At the DFT-HSE06 level, Cs₃Pb₂F₇ (Pnma) shows a theoretical min. direct gap of 5.04 eV. At the DFT-HSE06 level, CuZnSn₃P₅ (P2₁) shows a theoretical min. direct gap of 1.09 eV and a theoretical Eg (with SOC) of 1.08 eV.